First-principles data

DFT-r2SCAN run on AlPdSc2 (space group No. 123) finished: Re(ε) at 633 nm = -2.8, ε_2 at 633 nm = 16